Calculated properties

MoSnPb (Ima2, #46) by DFT (PBEsol) -> polycrystalline longitudinal elastic wave velocity vl 4.442 km s⁻¹, aggregate shear-wave velocity VS 2.592 km s⁻¹, elastic-constant Debye temperature TD 309.1 K
AgGeBi (P3m1, #156) by DFT (PBEsol) (remark: without LO-TO splitting) -> highest phonon wavenumber at q = 0 (without LO–TO splitting) 181 cm⁻¹
BiInS3 (P2_1/m, #11), +1.6% (010) biaxial strain by r2SCAN meta-GGA -> atomic volume 26.5 Å³/atom
MgZnIn4O8 (R3m, #160) by r2SCAN meta-GGA -> CBM effective mass 0.23 mₑ
KZn4Sb3 (P4/mmm, #123) by DFT (PBEsol) -> density of states N(E) averaged over approximately EF ± 0.2 eV 0.120 states/eV per atom, Voigt–Reuss–Hill shear modulus 6.32 GPa, Young's modulus (Voigt–Reuss–Hill average) 17.65 GPa, C11 49.32 GPa, C12 24.34 GPa, C13 19.16 GPa
Rb2BaMgSb2 (P-4m2, #115) by r2SCAN meta-GGA -> lowest zone-center optical phonon frequency (negative if imaginary) 30.44 cm⁻¹
BaTiN2 (P4/nmm, #129) by sX-LDA -> calculated VBM–CBM gap 1.50 eV
CaWO4 (P2/c, #13), +0.8% (100) biaxial strain by PET-MAD-S 1.6 (machine-learned potential) -> strain energy Es 0.811 meV atom⁻¹, mean in-plane stress (negative in compression) 1.327 GPa
In4S2Te3Se (P1) by r2SCAN meta-GGA -> highest zone-center phonon frequency of the computed cell 336.9 cm⁻¹, ΔH_mix relative to In2STe2 (Imm2) and In2SSe2 (Imm2) 5.056 meV atom⁻¹
Cu2Sb (P4/nmm, #129) by r2SCAN+SOC -> density of states N(E) averaged over approximately EF ± 0.2 eV 0.273 states/eV per atom
VPdAl2 (P4/mmm, #123) by PET-MAD-S 1.6 (machine-learned potential) -> K0 148 GPa
V6Nb (R-3, #148), cell parameters taken from Ta6Nb by BEEF-vdW -> density of states N(E) averaged over approximately EF ± 0.2 eV 2.122 states/eV per atom
SnGe2Te6 (C2/c, #15) by HSE06 hybrid DFT -> calculated VBM–CBM gap 1.14 eV
Na2SnZrTe4 (P2/m, #10) by mBJ -> calculated VBM–CBM gap 0.00 eV
3R-MoSSe (R3m), at 2 GPa by HSE06+D3(BJ) -> calculated Eg (direct) 2.273 eV
Pt3CuAl2 (P3m1) by OFR2 -> calculated VBM–CBM gap 0.00 eV